When MoTi3N4 (space group R-3m) is calculated with DFT (r2SCAN), the energy of formation is -1.55 eV per atom.